{"formula": "decomposition of surface-bound cyclo[CH(SiI2)CHCHCHCH] to surface cyclopentadienyl and surface SiI2 on NbSi2(10-12) terminated by Si", "xc": "rev-vdW-DF2", "remark": "further bonds break past the saddle", "length of the breaking Si-C bond in the transition state [Å]": 2.47, "abs(ν_imag) at the TS, rigid slab [cm^-1]": 208, "q_Bader(ads) at the TS [e]": -0.93, "change in forward activation energy on including zero-point energy [eV]": -0.04}
{"formula": "the reaction cyclo[CH(Si)CHCHCHCH]* → (Cp)* + Si* on Si-terminated Mo3Si(110)", "xc": "rev-vdW-DF2", "length of the breaking Si-C bond in the transition state [Å]": 2.19, "abs(ν_imag) at the TS, rigid slab [cm^-1]": 81, "q_Bader(ads) at the TS [e]": -0.20, "change in forward activation energy on including zero-point energy [eV]": -0.03}